Relaxed structures from a DFT study of these cases:
- atomic Cl on the Al-terminated γ-TiAl(110) surface; indices of the four-atom cell, 1.5 Cl atoms/nm²
- subsurface interstitial Cl under the Al-terminated γ-TiAl(110) surface; indices of the four-atom cell, 1.5 Cl atoms/nm²
- inward diffusion of Cl at the Al-terminated γ-TiAl(110) surface; indices of the four-atom cell, 1.5 Cl atoms/nm²
- outward diffusion of Cl at the Al-terminated γ-TiAl(110) surface; indices of the four-atom cell, 1.5 Cl atoms/nm²
- the transition state for diffusion of Cl into the Al-terminated γ-TiAl(110) surface; indices of the four-atom cell, 1.5 Cl atoms/nm²

They can include metastable forms, forms that only their symmetry keeps from distorting, and reference structures, such as a clean host or a free molecule. Many lattices were held, and may come from another functional. Learned potentials proposed many of the starting structures, and made any amorphous part.

A slab (30 Al, 1 Cl and 24 Ti atoms), relaxed in rev-vdW-DF2 with the first 18 atoms held:
55
Lattice="8.5959 0 0 -2.7507 7.9604 0 0 0 24.7" pbc="T T F"
Al 4.298 0 5.5
Al -0.459 1.327 5.5
Al 3.381 2.654 5.5
Al -1.375 3.98 5.5
Al 2.464 5.307 5.5
Al -2.292 6.634 5.5
Ti 1.92 0.663 6.904
Ti 5.759 1.99 6.904
Ti 1.003 3.317 6.904
Ti 4.842 4.644 6.904
Ti 0.086 5.97 6.904
Ti 3.925 7.297 6.904
Al 4.298 0 8.307
Al -0.459 1.327 8.307
Al 3.381 2.654 8.307
Al -1.375 3.98 8.307
Al 2.464 5.307 8.307
Al -2.292 6.634 8.307
Ti 1.92 0.663 9.728
Ti 5.759 1.99 9.728
Ti 1.004 3.318 9.73
Ti 4.841 4.643 9.73
Ti 0.087 5.971 9.73
Ti 3.924 7.296 9.73
Al -0.458 1.327 11.115
Al 3.381 2.657 11.119
Al -1.373 3.981 11.116
Al 2.464 5.308 11.118
Al 6.302 6.634 11.116
Al 1.548 7.959 11.119
Ti 1.924 0.667 12.5
Ti 5.754 1.989 12.5
Ti 1.006 3.319 12.504
Ti 4.843 4.645 12.506
Ti 0.085 5.971 12.506
Ti 3.922 7.297 12.503
Al -0.459 1.329 13.912
Al 3.38 2.659 13.915
Al -1.375 3.983 13.918
Al 2.463 5.308 13.937
Al -2.293 6.636 13.918
Al 1.548 7.958 13.915
Ti 1.908 0.662 15.299
Ti 5.77 1.993 15.301
Ti 4.847 4.648 15.343
Ti 0.08 5.968 15.347
Ti 3.931 7.299 15.346
Ti 0.997 3.316 15.35
Al 8.136 1.326 16.658
Al 3.37 2.691 16.727
Al 7.202 3.971 16.661
Al 2.466 5.308 16.667
Al -2.278 6.643 16.661
Al 1.559 7.924 16.727
Cl 3.874 1.338 18.645

A slab (30 Al, 1 Cl and 24 Ti atoms), relaxed in rev-vdW-DF2 with the first 18 atoms held:
55
Lattice="8.5959 0 0 -2.7507 7.9604 0 0 0 24.7" pbc="T T F"
Al 4.298 0 5.5
Al -0.459 1.327 5.5
Al 3.381 2.654 5.5
Al -1.375 3.98 5.5
Al 2.464 5.307 5.5
Al -2.292 6.634 5.5
Ti 1.92 0.663 6.904
Ti 5.759 1.99 6.904
Ti 1.003 3.317 6.904
Ti 4.842 4.644 6.904
Ti 0.086 5.97 6.904
Ti 3.925 7.297 6.904
Al 4.298 0 8.307
Al -0.459 1.327 8.307
Al 3.381 2.654 8.307
Al -1.375 3.98 8.307
Al 2.464 5.307 8.307
Al -2.292 6.634 8.307
Ti 1.922 0.665 9.73
Ti 5.759 1.99 9.733
Ti 1.001 3.315 9.73
Ti 4.843 4.643 9.728
Ti 0.086 5.97 9.725
Ti 3.925 7.296 9.727
Al 4.292 -0.001 11.117
Al -0.453 1.329 11.122
Al 3.376 2.65 11.123
Al -1.37 3.978 11.118
Al 2.457 5.302 11.112
Al -2.285 6.636 11.112
Ti 1.922 0.663 12.524
Ti 5.757 1.988 12.509
Ti 1.004 3.315 12.525
Ti 4.837 4.638 12.488
Ti 0.086 5.968 12.505
Ti 3.93 7.298 12.485
Al -0.44 1.335 13.944
Al -1.365 3.982 13.921
Al 2.444 5.304 13.91
Al -2.27 6.631 13.91
Al 1.537 7.952 13.918
Al 3.364 2.642 13.95
Ti 5.756 1.985 15.316
Ti 4.803 4.651 15.282
Ti 3.969 7.284 15.27
Ti 1.917 0.656 15.408
Ti 1.002 3.317 15.409
Ti 0.086 5.966 15.384
Al 7.147 3.981 16.633
Al 2.524 5.359 16.63
Al 6.25 6.581 16.632
Al 1.628 7.951 16.63
Al 7.848 1.215 16.734
Al 3.697 2.766 16.774
Cl 1.517 2.005 17.632

A slab (30 Al, 1 Cl and 24 Ti atoms), relaxed in rev-vdW-DF2 with the first 18 atoms held:
55
Lattice="8.5959 0 0 -2.7507 7.9604 0 0 0 24.7" pbc="T T F"
Al 4.298 0 5.5
Al -0.459 1.327 5.5
Al 3.381 2.654 5.5
Al -1.375 3.98 5.5
Al 2.464 5.307 5.5
Al -2.292 6.634 5.5
Ti 1.92 0.663 6.904
Ti 5.759 1.99 6.904
Ti 1.003 3.317 6.904
Ti 4.842 4.644 6.904
Ti 0.086 5.97 6.904
Ti 3.925 7.297 6.904
Al 4.298 0 8.307
Al -0.459 1.327 8.307
Al 3.381 2.654 8.307
Al -1.375 3.98 8.307
Al 2.464 5.307 8.307
Al -2.292 6.634 8.307
Ti 1.927 0.679 9.694
Ti 5.743 1.985 9.728
Ti 1.034 3.322 9.749
Ti 0.097 5.957 9.713
Ti 3.912 7.29 9.728
Ti 4.819 4.636 9.765
Al 8.117 1.336 11.082
Al -1.372 3.969 11.071
Al -2.253 6.612 11.064
Al 3.391 2.64 11.192
Al 2.47 5.323 11.204
Al 1.5 7.935 11.167
Ti 1.8 0.693 12.432
Ti 5.868 2.105 12.483
Ti 0.962 3.3 12.542
Ti 0.019 5.842 12.482
Ti 4.164 7.251 12.475
Ti 4.912 4.655 12.576
Cl 5.599 0.39 14.046
Al -0.346 1.374 14.048
Al 3.311 2.623 14.004
Al -1.366 3.951 14.049
Al 2.417 5.277 14.002
Al -2.205 6.647 14.042
Al 0.749 7.7 14.034
Ti 1.018 3.337 15.53
Ti 4.881 4.666 15.469
Ti 1.805 0.725 15.634
Ti 5.84 2.099 15.611
Ti 0.027 5.82 15.582
Ti 4.2 7.291 15.62
Al 2.499 5.377 16.728
Al 3.414 2.652 16.764
Al 1.466 7.914 16.773
Al -0.473 1.386 16.906
Al -1.369 3.966 16.9
Al -2.211 6.594 16.92

A slab (30 Al, 1 Cl and 24 Ti atoms), relaxed in rev-vdW-DF2 with the first 18 atoms held:
55
Lattice="8.5959 0 0 -2.7507 7.9604 0 0 0 24.7" pbc="T T F"
Al 4.298 0 5.5
Al -0.459 1.327 5.5
Al 3.381 2.654 5.5
Al -1.375 3.98 5.5
Al 2.464 5.307 5.5
Al -2.292 6.634 5.5
Ti 1.92 0.663 6.904
Ti 5.759 1.99 6.904
Ti 1.003 3.317 6.904
Ti 4.842 4.644 6.904
Ti 0.086 5.97 6.904
Ti 3.925 7.297 6.904
Al 4.298 0 8.307
Al -0.459 1.327 8.307
Al 3.381 2.654 8.307
Al -1.375 3.98 8.307
Al 2.464 5.307 8.307
Al -2.292 6.634 8.307
Ti 1.929 0.658 9.719
Ti 5.752 1.989 9.717
Ti 1.013 3.327 9.723
Ti 4.851 4.644 9.744
Ti 0.076 5.967 9.734
Ti 3.92 7.291 9.732
Al -0.444 1.333 11.058
Al 3.362 2.656 11.097
Al 2.461 5.306 11.113
Al 1.554 7.952 11.114
Al 7.224 3.967 11.152
Al 6.292 6.643 11.16
Ti 1.975 0.666 12.482
Ti 5.67 2.001 12.479
Ti 1.042 3.352 12.501
Ti 4.8 4.626 12.524
Ti 0.136 5.98 12.518
Ti 3.867 7.247 12.527
Al 3.337 2.663 13.92
Al -1.384 4.034 13.932
Al -2.252 6.578 13.936
Cl 7.405 1.066 13.993
Al 2.483 5.343 13.975
Al 1.512 7.923 13.95
Ti 5.583 1.977 15.285
Ti 1.963 0.668 15.358
Ti 1.112 3.385 15.413
Ti 4.828 4.651 15.39
Ti 0.08 5.923 15.393
Ti 3.9 7.32 15.558
Al 3.341 2.616 16.74
Al -1.326 3.878 16.667
Al 2.455 5.313 16.739
Al -2.261 6.64 16.692
Al 1.435 7.908 16.735
Al -0.194 1.416 16.896
Al 6.009 1.569 17.888

A slab (30 Al, 1 Cl and 24 Ti atoms), relaxed in rev-vdW-DF2 with the first 18 atoms held:
55
Lattice="8.5959 0 0 -2.7507 7.9604 0 0 0 24.7" pbc="T T F"
Al 4.298 0 5.5
Al -0.459 1.327 5.5
Al 3.381 2.654 5.5
Al -1.375 3.98 5.5
Al 2.464 5.307 5.5
Al -2.292 6.634 5.5
Ti 1.92 0.663 6.904
Ti 5.759 1.99 6.904
Ti 1.003 3.317 6.904
Ti 4.842 4.644 6.904
Ti 0.086 5.97 6.904
Ti 3.925 7.297 6.904
Al 4.298 0 8.307
Al -0.459 1.327 8.307
Al 3.381 2.654 8.307
Al -1.375 3.98 8.307
Al 2.464 5.307 8.307
Al -2.292 6.634 8.307
Ti 1.929 0.665 9.746
Ti 5.749 1.987 9.734
Ti 0.997 3.311 9.731
Ti 4.851 4.639 9.719
Ti 0.078 5.97 9.718
Ti 3.936 7.308 9.724
Al 8.133 1.325 11.113
Al -1.371 3.973 11.113
Al 2.479 5.313 11.053
Al 6.283 6.639 11.098
Al 3.37 2.664 11.161
Al 1.551 7.949 11.153
Ti 1.876 0.648 12.527
Ti 5.809 2.003 12.519
Ti 0.94 3.267 12.522
Ti 4.897 4.649 12.484
Ti -0.006 5.984 12.476
Ti 3.966 7.335 12.504
Al 4.292 0.059 13.933
Al 3.423 2.599 13.937
Al 6.257 6.646 13.922
Al -0.443 1.364 13.977
Al 7.184 3.948 13.951
Cl 1.74 5.049 13.976
Ti -0.083 5.966 15.27
Ti 1.904 0.673 15.392
Ti 5.754 1.953 15.398
Ti 4.878 4.652 15.366
Ti 4.034 7.369 15.421
Ti 0.977 3.341 15.538
Al -0.463 1.342 16.742
Al 3.404 2.664 16.698
Al 7.12 3.942 16.731
Al 6.267 6.597 16.744
Al 1.604 7.871 16.667
Al 2.708 5.399 16.896
Al 0.301 5.635 17.89

A slab (30 Al, 1 Cl and 24 Ti atoms), relaxed in rev-vdW-DF2 with the first 18 atoms held:
55
Lattice="8.5959 0 0 -2.7507 7.9604 0 0 0 24.7" pbc="T T F"
Al 4.298 0 5.5
Al -0.459 1.327 5.5
Al 3.381 2.654 5.5
Al -1.375 3.98 5.5
Al 2.464 5.307 5.5
Al -2.292 6.634 5.5
Ti 1.92 0.663 6.904
Ti 5.759 1.99 6.904
Ti 1.003 3.317 6.904
Ti 4.842 4.644 6.904
Ti 0.086 5.97 6.904
Ti 3.925 7.297 6.904
Al 4.298 0 8.307
Al -0.459 1.327 8.307
Al 3.381 2.654 8.307
Al -1.375 3.98 8.307
Al 2.464 5.307 8.307
Al -2.292 6.634 8.307
Ti 1.909 0.653 9.723
Ti 5.766 1.991 9.717
Ti 0.994 3.323 9.719
Ti 4.848 4.65 9.732
Ti 0.095 5.974 9.734
Ti 3.916 7.297 9.744
Al -0.44 1.324 11.098
Al 3.366 2.649 11.057
Al 7.213 3.989 11.114
Al -2.29 6.636 11.114
Al 4.294 0.014 11.151
Al 2.475 5.299 11.159
Ti 1.88 0.63 12.501
Ti 5.848 1.98 12.478
Ti 0.947 3.315 12.481
Ti 4.898 4.693 12.528
Ti 0.035 5.962 12.518
Ti 3.967 7.316 12.523
Al -0.415 1.319 13.918
Al -1.341 4.021 13.949
Al 2.422 5.365 13.936
Al 1.556 7.909 13.933
Cl 4.111 2.913 13.995
Al 6.283 6.599 13.975
Ti 5.939 2.008 15.283
Ti 1.808 0.598 15.412
Ti 0.956 3.318 15.356
Ti 0.091 6.024 15.393
Ti 3.938 7.292 15.389
Ti 4.864 4.62 15.563
Al 4.247 0.113 16.665
Al -0.42 1.369 16.738
Al -1.263 4.039 16.735
Al 2.427 5.307 16.692
Al -2.286 6.631 16.739
Al 3.098 2.568 16.905
Al 5.495 2.434 17.875

A slab (30 Al, 1 Cl and 24 Ti atoms), relaxed in rev-vdW-DF2 with the first 18 atoms held:
55
Lattice="8.5959 0 0 -2.7507 7.9604 0 0 0 24.7" pbc="T T F"
Al 4.298 0 5.5
Al -0.459 1.327 5.5
Al 3.381 2.654 5.5
Al -1.375 3.98 5.5
Al 2.464 5.307 5.5
Al -2.292 6.634 5.5
Ti 1.92 0.663 6.904
Ti 5.759 1.99 6.904
Ti 1.003 3.317 6.904
Ti 4.842 4.644 6.904
Ti 0.086 5.97 6.904
Ti 3.925 7.297 6.904
Al 4.298 0 8.307
Al -0.459 1.327 8.307
Al 3.381 2.654 8.307
Al -1.375 3.98 8.307
Al 2.464 5.307 8.307
Al -2.292 6.634 8.307
Ti 1.912 0.659 9.74
Ti 5.764 1.984 9.711
Ti 1.003 3.318 9.724
Ti 4.836 4.651 9.711
Ti 0.093 5.976 9.74
Ti 3.925 7.298 9.747
Al -0.454 1.319 11.127
Al 3.383 2.653 11.111
Al 7.215 3.987 11.108
Al 2.457 5.32 11.129
Al 6.298 6.642 11.125
Al 1.549 7.96 11.126
Ti 5.786 1.917 12.446
Ti 4.815 4.731 12.446
Ti 1.93 0.643 12.518
Ti 0.998 3.321 12.477
Ti 0.073 6.001 12.517
Ti 3.921 7.302 12.572
Al 3.071 2.559 13.934
Al -1.079 4.089 13.934
Al 8.138 1.318 14.015
Al 2.457 5.323 14.018
Al 6.278 6.644 14.018
Al 1.565 7.959 14.017
Cl 5.291 3.321 14.22
Ti 1.94 0.643 15.388
Ti 0.995 3.32 15.382
Ti 0.058 5.996 15.388
Ti 3.928 7.298 15.599
Ti 5.814 1.838 15.872
Ti 4.784 4.803 15.879
Al -0.316 1.343 16.814
Al 3.246 2.614 16.825
Al -1.254 4.031 16.825
Al 2.312 5.293 16.813
Al -2.184 6.711 16.827
Al 1.438 7.888 16.825

A slab (30 Al, 1 Cl and 24 Ti atoms), relaxed in rev-vdW-DF2 with the first 18 atoms held:
55
Lattice="8.5959 0 0 -2.7507 7.9604 0 0 0 24.7" pbc="T T F"
Al 4.298 0 5.5
Al -0.459 1.327 5.5
Al 3.381 2.654 5.5
Al -1.375 3.98 5.5
Al 2.464 5.307 5.5
Al -2.292 6.634 5.5
Ti 1.92 0.663 6.904
Ti 5.759 1.99 6.904
Ti 1.003 3.317 6.904
Ti 4.842 4.644 6.904
Ti 0.086 5.97 6.904
Ti 3.925 7.297 6.904
Al 4.298 0 8.307
Al -0.459 1.327 8.307
Al 3.381 2.654 8.307
Al -1.375 3.98 8.307
Al 2.464 5.307 8.307
Al -2.292 6.634 8.307
Ti 1.935 0.666 9.731
Ti 0.987 3.315 9.732
Ti 4.842 4.646 9.716
Ti 0.086 5.97 9.713
Ti 3.926 7.295 9.715
Ti 5.759 1.99 9.769
Al 4.315 0.015 11.122
Al 8.123 1.326 11.126
Al 3.396 2.655 11.127
Al 7.203 3.965 11.123
Al 2.478 5.306 11.119
Al 6.29 6.635 11.118
Ti 0.086 5.97 12.447
Ti 1.949 0.66 12.49
Ti 0.974 3.32 12.49
Ti 4.862 4.63 12.507
Ti 3.907 7.311 12.505
Ti 5.759 1.99 12.75
Al -0.345 1.318 13.885
Al 3.268 2.662 13.886
Al -1.296 4.067 13.9
Al 2.511 5.329 13.919
Al 6.258 6.612 13.919
Al 1.467 7.873 13.899
Cl 5.761 1.982 15.176
Ti 1.842 0.625 15.289
Ti 1.08 3.356 15.29
Ti 0.087 5.971 15.301
Ti 4.895 4.417 15.417
Ti 3.875 7.519 15.411
Al 2.492 5.337 16.601
Al 6.276 6.604 16.601
Al -1.137 4.088 16.839
Al 1.309 7.856 16.839
Al -0.195 1.406 16.869
Al 3.117 2.575 16.869
Ti 5.758 1.996 17.419

A slab (30 Al, 1 Cl and 24 Ti atoms), relaxed in rev-vdW-DF2 with the first 18 atoms held:
55
Lattice="8.5959 0 0 -2.7507 7.9604 0 0 0 24.7" pbc="T T F"
Al 4.298 0 5.5
Al -0.459 1.327 5.5
Al 3.381 2.654 5.5
Al -1.375 3.98 5.5
Al 2.464 5.307 5.5
Al -2.292 6.634 5.5
Ti 1.92 0.663 6.904
Ti 5.759 1.99 6.904
Ti 1.003 3.317 6.904
Ti 4.842 4.644 6.904
Ti 0.086 5.97 6.904
Ti 3.925 7.297 6.904
Al 4.298 0 8.307
Al -0.459 1.327 8.307
Al 3.381 2.654 8.307
Al -1.375 3.98 8.307
Al 2.464 5.307 8.307
Al -2.292 6.634 8.307
Ti 2.11 0.615 9.695
Ti 5.671 2.036 9.672
Ti 1.084 3.445 9.691
Ti 3.889 7.197 9.693
Ti 4.828 4.647 9.754
Ti 0.116 5.979 9.789
Al 4.368 0.018 11.199
Al 7.383 1.082 11.23
Al 3.486 2.705 11.201
Al 7.159 3.969 11.215
Al 2.482 5.302 11.191
Al 6.261 6.611 11.211
Cl 0.833 1.748 11.253
Ti 0.147 5.997 12.616
Ti 4.808 4.646 12.661
Ti 3.859 7.181 12.731
Ti 2.174 0.632 12.76
Ti 5.636 2.031 12.771
Ti 1.127 3.481 12.752
Al -2.289 6.668 14.04
Al 8.082 1.315 14.095
Al -1.368 3.975 14.051
Al 3.371 2.683 14.168
Al 2.479 5.32 14.177
Al 1.595 7.956 14.184
Ti 1.919 0.679 15.543
Ti 0.999 3.326 15.544
Ti 4.879 4.664 15.539
Ti 0.076 5.982 15.489
Ti 5.756 2.019 15.61
Ti 3.916 7.292 15.587
Al -1.356 4.01 16.836
Al -2.268 6.653 16.824
Al -0.449 1.337 16.851
Al 3.374 2.682 16.894
Al 2.45 5.31 16.883
Al 1.527 7.956 16.896
